- carbon interstitial at the asymmetric Σ33 grain boundary (-2 -13 5)/(-3 -3 2) in body-centered cubic molybdenum, 33.6° misorientation, rank 56 among 76 sites, lowest MLIP energy first, solute density 0.72 nm⁻²: r²SCAN shortest carbon-molybdenum distance 1.97 Å, q_Bader(C solute) -1.46 e, Voronoi cell volume of the C solute 10.7 Å³